Calculated properties

Q: What does r²SCAN give for CoGa3 [P42/mnm] (no spin)?
A: The density is 7.28 g/cm^3, the cohesive energy per atom is 3.49 eV atom⁻¹ and the DOS at EF is 0.196 per eV per atom.

Q: What does r²SCAN+rVV10 give for LiSn₃ [I4/mmm, no. 139]?
A: The density is 6.22 g/cm^3, the energy above the convex hull of competing phases is 98 meV/atom, the cohesive energy per atom is 3.08 eV atom⁻¹ and the DOS at EF is 0.36 per eV per atom.

Task: estimate the r²SCAN result for Zn16SbS15 [I-43m] (no spin).
Answer: density 4.27 g/cm^3, cohesive energy per atom 3.07 eV atom⁻¹ and DOS at EF 0.342 per eV per atom

Q: What does r²SCAN+rVV10 give for Ti3SnB [Pm-3m]?
A: The density is 5.73 g/cm^3, the energy above the convex hull of competing phases is 65 meV/atom, the cohesive energy per atom is 5.45 eV atom⁻¹ and the DOS at EF is 0.63 per eV per atom.